When iron on the scandium sublattice at an SISF on (111) in Al3Sc (scandium trialuminide) (Pm-3m) (R = 1/3[-1-12]) is calculated with r2SCAN (remark: not checked against measurements; the reference site may not be converged), the segregation energy at the site closest to the fault plane (negative = bound) is -0.207 eV, the E_seg at the most stable site near the fault, negative for binding is -0.263 eV and the Δγ per 1% of sites (dilute random solution estimate) is -3.4 mJ/m². We ran r2SCAN+rVV10 on Ca-doped m-HfO2 (P21/c), 3.12 cat% Ca, with 1.56% compensating O vacancies (coherent with the (001) plane of the polar phase at -3% biaxial strain, in its own most stable orientation, one SQS supercell (Hf31CaO63)) (remark: not checked against measurements) and found that its shortest axis of the pseudocubic unit cell is 4.871 Å, its pseudocubic lattice parameter bpc, with apc ≤ bpc ≤ cpc is 5.078 Å and its longest pseudocubic lattice constant is 5.390 Å. We ran HSE06 on r2SCAN geometries on an O atom (bonded to 2 In and 2 Zn; 2.74 Å from the defect) at an O vacancy holding one H (charge -1; as H on metal; the missing O was bonded to 2 In and 1 Zn; nearest metals In at 1.6 Å, In at 1.8 Å, Zn at 2.3 Å, In at 3.2 Å and In at 3.3 Å) in amorphous In-Zn mixed oxide with a molar In-to-Zn ratio of 1:1 (remark: such values missed their lab check; a learned potential made the glass; the structure isn't a minimum in HSE06; it may ionize in a larger cell; metals trap two of the electrons, and in HSE06 such forms are almost never as stable as charge +1) and found that its ¹⁷O QCC (C_Q) is 1.56 MHz. When tricarbonyl(1,3-cyclohexadiene)ruthenium adsorbed on amorphous Al2O3 with 7.2 OH per nm² (non-dissociative adsorption, θ = 0.90 nm⁻²) is calculated with r2SCAN+rVV10 (remark: one small patch, and a learned potential made the glass; the surface is metastable, as it has a lower form), the shortest O(adsorbate)-Al(surface) bond length is 2.30 Å, the largest change in Ru-C bond length on adsorption is -0.026 Å and the largest change in C-O bond length on adsorption is 0.012 Å.